{"compound": "AlK2O2F", "space_group": "P-3m1", "method": "DFT (r2SCAN)", "harmonic average of the effective mass of holes over crystal directions [m₀]": 4.700}
{"compound": "ordered Sc0.5Al0.5N", "space_group": "R3m", "method": "DFT (r2SCAN)", "remark": "doubtful", "harmonic average of the effective mass of holes over crystal directions [m₀]": 4.066}